amorphous Al2O3 surface with an OH density of 7.2 nm⁻², MoO2Cl2 adsorbed on a full inhibitor layer of butylamine (bound by BuNH2 + OH* → C4H10N* + H2O; 3.6 per nm²), 1.11 nm² cell, gas at 10 Pa
functional: transition-state theory on ωB97M-V//r2SCAN+rVV10
remark: not checked against measurements; one patch of a glass that a learned potential made; the slab has a lower form; with estimated vibrations
common logarithm of the fraction of sites occupied by the intact molecule at equilibrium at 400 °C, disregarding reactions: -6.0

methyl-terminated amorphous SiO2 with residual OH (2.8 Si-CH3 and 1.4 OH per nm²), a model of SiOCH, bis(2,4-dimethylpentadienyl)ruthenium adsorbed on a full inhibitor layer of (dimethylamino)trimethylsilane (bound by SiMe3(NMe2) + H* → SiC3H9* + C2H7N; 0.7 per nm²), 1.45 nm² cell, gas at 10 Pa
functional: transition-state theory on rev-vdW-DF2//r2SCAN+rVV10
remark: not checked against measurements; one patch of a glass that a learned potential made; the slab may have a lower form; with estimated vibrations
common logarithm of the fraction of sites occupied by the intact molecule at equilibrium at 250 °C, disregarding reactions: -10.0

amorphous HfO2 surface with an OH density of 6.7 nm⁻², H2O adsorbed on a full inhibitor layer of butylphosphonic acid (bound by BuPO3H2 + OH* → PC4H10O3* + H2O; 3.3 per nm²), 1.19 nm² cell, gas at 10 Pa
functional: transition-state theory on HSE06-D3(BJ)//r2SCAN+rVV10
remark: r2SCAN+rVV10 missed its lab check on layers' densities and losses; includes a rearrangement of the surface; one patch of a glass that a learned potential made
common logarithm of the fraction of sites occupied by the intact molecule at equilibrium at 250 °C, disregarding reactions: -5.8

bare W(110), HfCl4 adsorbed on a full inhibitor layer of CF3COOH (bound by CF3COOH → C2OF3* + O* + ½ H2; 3.4 per nm²), less one molecule per cell,, 1.48 nm² cell, gas at 10 Pa
functional: transition-state theory on rev-vdW-DF2//r2SCAN+rVV10
remark: not checked against measurements; with estimated vibrations
common logarithm of the fraction of sites occupied by the intact molecule at equilibrium at 250 °C, disregarding reactions: -3.8

pristine Cu(111), HfI4 adsorbed on a full inhibitor layer of acetylacetone (enol) (bound by Hacac → C5H7O2* + ½ H2; 2.7 per nm²), less one molecule per cell,, 1.48 nm² cell, gas at 10 Pa
functional: transition-state theory on r2SCAN+rVV10
remark: not checked against measurements; the inhibitors move aside, over an unknown barrier; with estimated vibrations
common logarithm of the fraction of sites occupied by the intact molecule at equilibrium at 250 °C, disregarding reactions: 0.0

pristine Mo(110), Mo(CO)6 adsorbed on a full inhibitor layer of ethanol (bound by EtOH → C2H5O* + ½ H2; 5.9 per nm²), 1.54 nm² cell, gas at 10 Pa
functional: transition-state theory on rev-vdW-DF2//r2SCAN+rVV10
remark: not checked against measurements; with estimated vibrations
common logarithm of the fraction of sites occupied by the intact molecule at equilibrium at 250 °C, disregarding reactions: -9.8

pristine Ru(0001), HfI4 adsorbed on a full inhibitor layer of bis(dimethylamino)dimethylsilane (bound by SiMe2(NMe2)2 → SiC6H17N2* + ½ H2; 1.9 per nm²), 1.57 nm² cell, gas at 10 Pa
functional: transition-state theory on rev-vdW-DF2//r2SCAN+rVV10
remark: not checked against measurements; it binds more strongly between the inhibitors; with estimated vibrations
common logarithm of the fraction of sites occupied by the intact molecule at equilibrium at 250 °C, disregarding reactions: -10.7

pristine C54-TiSi2(001), HfCl4 adsorbed on a full inhibitor layer of 3-hexyne (bound by hexyne → C6H9* + H*; 2.6 per nm²), less one molecule per cell,, 1.57 nm² cell, gas at 10 Pa
functional: transition-state theory on optB88-vdW//r2SCAN+rVV10
remark: not checked against measurements; the slab has a lower form; with estimated vibrations
common logarithm of the fraction of sites occupied by the intact molecule at equilibrium at 250 °C, disregarding reactions: 0.0

amorphous Si3N4 with 4.3 NH2 and 4.3 NH per nm², pyridine adsorbed, 1.16 nm² cell, gas at 10 Pa
functional: transition-state theory on rev-vdW-DF2//r2SCAN+rVV10
remark: not checked against measurements; one patch of a glass that a learned potential made; the slab has a lower form
common logarithm of the fraction of sites occupied by the intact molecule at equilibrium at 250 °C, disregarding reactions: -7.7

amorphous Si2N2O surface terminated with 1.7 NH2, 3.4 OH and 3.4 NH groups per nm², MoCl5 adsorbed on a full inhibitor layer of (dimethylamino)trimethylsilane (bound by SiMe3(NMe2) + H* → SiC3H9* + C2H7N; 2.5 per nm²), 1.18 nm² cell, gas at 10 Pa
functional: transition-state theory on rev-vdW-DF2//r2SCAN+rVV10
remark: not checked against measurements; one patch of a glass that a learned potential made; the slab has a lower form; with estimated vibrations
common logarithm of the fraction of sites occupied by the intact molecule at equilibrium at 400 °C, disregarding reactions: -9.6

pristine Pt(111), MoCl5 adsorbed on a full inhibitor layer of ethanol (bound by EtOH → C2H5O* + ½ H2; 4.2 per nm²), less one molecule per cell,, 1.67 nm² cell, gas at 10 Pa
functional: transition-state theory on optB88-vdW//r2SCAN+rVV10
remark: not checked against measurements; with estimated vibrations
common logarithm of the fraction of sites occupied by the intact molecule at equilibrium at 400 °C, disregarding reactions: -3.7

TiN (100), bare, bis(cyclopentadienyl)dihydridomolybdenum adsorbed on a full inhibitor layer of acetic acid (bound by AcOH → C2H3O2* + ½ H2; 5.6 per nm²), less one molecule per cell,, 1.78 nm² cell, gas at 10 Pa
functional: transition-state theory on optB88-vdW//r2SCAN+rVV10
remark: not checked against measurements; with estimated vibrations
common logarithm of the fraction of sites occupied by the intact molecule at equilibrium at 250 °C, disregarding reactions: -1.3